First-principles data

SrHfO3 (Imma), on the lattice of SrPtO3 | DFT-PBEsol | wavenumber of the lowest-lying optical phonon at the Brillouin zone centre (negative if imaginary): 112.9 cm⁻¹
AlAsGeSe (P3m1), on the lattice of AlAsSiSe | optB88-vdW | wavenumber of the lowest-lying optical phonon at the Brillouin zone centre (negative if imaginary): 59.33 cm⁻¹
intermetallic Pt5Cd (#12), in the Pt5Zn lattice | MACE-MPA-0 (machine-learned potential) | wavenumber of the lowest-lying optical phonon at the Brillouin zone centre (negative if imaginary): 81.98 cm⁻¹
intermetallic BaCdCu2Zn (#119), in the BaCdAu2Zn lattice | SevenNet-l3i5 (machine-learned potential) | wavenumber of the lowest-lying optical phonon at the Brillouin zone centre (negative if imaginary): 43.46 cm⁻¹